Calculated properties

Within DFT (PBEsol), the (100) surface of Ca3Hg2 (space group P4/mbm) (4.2 Å film) is found to have an E_surf of 0.75 J m-2.

The La_Al^0 defect in LaAlSi (space group I41md) (30-site supercell, all Δμ = 0 relative to the elemental phases) was studied in DFT (PBE), where its formation enthalpy equals 2.51 eV.

Within PET-OMat-S (machine-learned potential), ordered InP0.4As0.2Sb0.4(010) (space group Cm) (8.7 Å thick) is found to have an E_surf of 0.41 J m-2.

rutile-type RuO2(001) (6.2 Å thick) was studied in DFT (PBEsol), where its DOS near EF (about ±0.2 eV) equals 0.574 states/eV per atom.